DFT results

With HSE06 hybrid DFT, we obtain for an ordinary Si-Si bond close to the interface of SiO₂ with Si₀.₇₅Ge₀.₂₅(001) coherently strained to Si (1.6 Å into the Si0.75Ge0.25 from interface 1, total charge 0, reaction: Si-Si + H2 → Si-H + H-Si) (remark: one path at one site in one model; the reactants have a lower arrangement; not checked against measurements) an energy change from the isolated neutral site and gaseous H₂ to the initial state of 0.80 eV.

With RPBE, we obtain for regular Si–Si bond near the Si(001)/SiO₂ interface (0.2 Å into the amorphous SiO2 from interface 2, total charge 0, reaction: Si-Si + H2 → Si-H + H-Si) (remark: one path at one site in one model; not checked against measurements) an energy change from the isolated neutral site and gaseous H₂ to the initial state of 0.68 eV and a final-state energy relative to the isolated neutral site and gas-phase H₂ of 1.04 eV.

With r2SCAN+rVV10, we obtain for a regular Al-O bond near the interface of Al2O3 on Al0.25Ga0.75N(0001) (1.6 Å into the amorphous Al2O3 from interface 1, the Ga face, (0001), of Al0.25Ga0.75N against Al2O3, total charge 0, reaction: Al-O + H2 → Al-H + H-O) (remark: one path at one site in one model; not checked against measurements) an energy change from the isolated neutral site and gaseous H₂ to the initial state of 1.64 eV and an apparent reaction barrier measured from the isolated neutral site and gaseous H₂ of 2.03 eV.

With r2SCAN+rVV10, we obtain for a regular Si-Si bond near the interface of Si4O5N2 on Si(001) (0.1 Å into the amorphous Si4O5N2 from interface 2, total charge 0, reaction: Si-Si + H2 → Si-H + H-Si) (remark: one path at one site in one model; not checked against measurements) an energy change from the isolated neutral site and gaseous H₂ to the initial state of 0.13 eV and a final-state energy relative to the isolated neutral site and gas-phase H₂ of 1.26 eV.

With r2SCAN+rVV10, we obtain for regular Hf-O bonding site near the all-amorphous interface of HfO₂ on SiO₂ (2.1 Å into the amorphous HfO2 from interface 1, total charge 0, reaction: Hf-O + H2 → Hf-H + H-O) (remark: one path at one site in one model; not checked against measurements) an energy change from the isolated neutral site and gaseous H₂ to the initial state of 0.19 eV, an apparent reaction barrier measured from the isolated neutral site and gaseous H₂ of 2.11 eV and a final-state energy relative to the isolated neutral site and gas-phase H₂ of 1.84 eV.

Calculations on a regular Si-O bond near the interface of SiO2 on the polar faces of 4H-SiC (1.7 Å into the amorphous SiO2 from interface 1, the Si face, (0001), of 4H-SiC against SiO2, total charge 0, reaction: Si-O + H2 → Si-H + H-O) with HISS (remark: one path at one site in one model; not checked against measurements) yield an energy change from the isolated neutral site and gaseous H₂ to the initial state of 0.64 eV, an apparent reaction barrier measured from the isolated neutral site and gaseous H₂ of 3.88 eV and a final-state energy relative to the isolated neutral site and gas-phase H₂ of 2.54 eV.

Calculations on regular Al-O bonding site near the all-amorphous interface of Al₂O₃ on In₃GaZn₂O₈ (2.8 Å into the amorphous Al2O3 from interface 2, total charge 0, reaction: Al-O + H2 → Al-H + H-O) with RPBE (remark: one path at one site in one model; not checked against measurements) yield an energy change from the isolated neutral site and gaseous H₂ to the initial state of 1.82 eV and an apparent reaction barrier measured from the isolated neutral site and gaseous H₂ of 2.55 eV.

Calculations on near-interface oxygen vacancy in a-SiO₂/a-InGaZnO₄ (2.2 Å into the amorphous InGaZnO4 from interface 2, total charge 0, reaction: the O vacancy + H2 → 2 H on its cations) with RPBE (remark: one path at one site in one model; an end point may not be fully relaxed; not checked against measurements) yield an energy change from the isolated neutral site and gaseous H₂ to the initial state of 1.01 eV and an apparent reaction barrier measured from the isolated neutral site and gaseous H₂ of 2.06 eV.

With RPBE, we obtain for regular Zn-O bonding site near the all-amorphous interface of HfO₂ on In₃GaZn₂O₈ (0.9 Å into the amorphous HfO2 from interface 1, total charge 0, reaction: Zn-O + H2 → Zn-H + H-O) (remark: one path at one site in one model; the bonds that change differ from those named; not checked against measurements) an energy change from the isolated neutral site and gaseous H₂ to the initial state of 0.68 eV, an apparent reaction barrier measured from the isolated neutral site and gaseous H₂ of 1.74 eV and a final-state energy relative to the isolated neutral site and gas-phase H₂ of 1.02 eV.

Calculations on a regular Al-O bond near the interface of amorphous Al2O3 on amorphous InGa3Zn2O8 (0.1 Å into the amorphous InGa3Zn2O8 from interface 1, total charge 0, reaction: among the atoms of Al-O + H2, a step that breaks In-O and H-H and forms In-H, Zn-O and O-H) with RPBE (remark: one path at one site in one model; not checked against measurements) yield an energy change from the isolated neutral site and gaseous H₂ to the initial state of 1.79 eV and a final-state energy relative to the isolated neutral site and gas-phase H₂ of 2.71 eV.

With r2SCAN meta-GGA, we obtain for a regular In–O bond near the a-Al₂O₃/bixbyite In₂O₃(001) interface (0.3 Å into the amorphous Al2O3 from interface 1, total charge 0, reaction: In-O + H2 → In-H + H-O) (remark: one path at one site in one model; the bonds that change differ from those named; not checked against measurements) an energy change from the isolated neutral site and gaseous H₂ to the initial state of 1.05 eV and an apparent reaction barrier measured from the isolated neutral site and gaseous H₂ of 1.28 eV.

Calculations on a vacant O site near the interface of the HfO₂/SiO₂ stack on the (001) face of Si (0.3 Å into the Si from interface 1, the upper (001) face of Si against SiO2, total charge 0, reaction: Si-Si + H2 → Si-H + H-Si) with RPBE (remark: one path at one site in one model; not checked against measurements) yield an energy change from the isolated neutral site and gaseous H₂ to the initial state of 0.00 eV, an apparent reaction barrier measured from the isolated neutral site and gaseous H₂ of 2.41 eV and a final-state energy relative to the isolated neutral site and gas-phase H₂ of 1.04 eV.

With RPBE, we obtain for near-interface oxygen vacancy in a-HfO₂/a-Al₂O₃ (1.9 Å into the amorphous HfO2 from interface 1, total charge 0, reaction: the O vacancy + H2 → 2 H on its cations) (remark: one path at one site in one model; not checked against measurements) an energy change from the isolated neutral site and gaseous H₂ to the initial state of 0.47 eV, an apparent reaction barrier measured from the isolated neutral site and gaseous H₂ of 0.56 eV and a final-state energy relative to the isolated neutral site and gas-phase H₂ of -0.66 eV.

With r2SCAN+rVV10, we obtain for near-interface oxygen vacancy in a-HfO₂/a-InGaZn₄O₇ (2.9 Å into the amorphous InGaZn4O7 from interface 2, total charge 0, reaction: the O vacancy + H2 → 2 H on its cations) (remark: one path at one site in one model; the reactants have a lower arrangement; not checked against measurements) an energy change from the isolated neutral site and gaseous H₂ to the initial state of 0.48 eV.